DFT results

crystal	symmetry	case	functional	remark	work function [eV]
MoCr2Ge6(001) surface	C222	6.7 Å film	DFT-LDA	doubtful	4.45
MgTiO3	-	neutral Ti-on-Mg antisite defect in a sheet, 30-atom cell	DFT-LDA	doubtful	2.80
RuFe2Ni	P4/mmm	(110) surface, 4.2 Å film	r²SCAN	doubtful: the cells may differ in a second way, such as a distortion that only some of them made, so their differences needn't come from the stated change	4.79
C	-	N substitutional in a sheet, 1 in 32	r²SCAN+rVV10	doubtful	3.46
Pt	-	(001) film, about 10 Å thick, with Ni for the outermost Pt	GGA-PBE	-	4.63
Pt3Se4Te2	P3m1	isolated sheet, 1 layer	GGA-PBE	doubtful	5.09
HfTaNbC3	Imm2	(010) surface, 4.5 Å film	GGA-PBEsol	-	3.29
NiAgAl2(11-20) surface	R3m	7.1 Å film	r²SCAN	-	4.17
LaSe	-	(001) film, about 9 Å thick, with Sc for the outermost La	WC	-	3.49
CuGaO2	-	isolated sheet	PBE+D3(BJ)	doubtful	4.89
RuNiSi2(100) surface	P21	4.6 Å film	GGA-PBEsol	-	4.54
hexagonal MoP(11-20) surface	-	11.2 Å film	GGA-PBE	-	4.65